Calculated properties

* MgHg3Te4 (magnesium mercury telluride) (space group P-43m): r2SCAN (remark: doubtful) mean κ_lat of the monoisotopic crystal at T = 300 K 0.842 W m⁻¹ K⁻¹